DFT results

When La₂Pd₄Zn₃Ge (P4̄m2) is calculated with r2SCAN meta-GGA, the L* (CIELAB colour) is 80, the colour parameter a* is -2, the b* is 13 and the C*_ab is 13.

When Au3Sb2 (R-3m) is calculated with r2SCAN meta-GGA, the L* (CIELAB colour) is 93, the colour parameter a* is -1, the b* is 1 and the C*_ab is 2.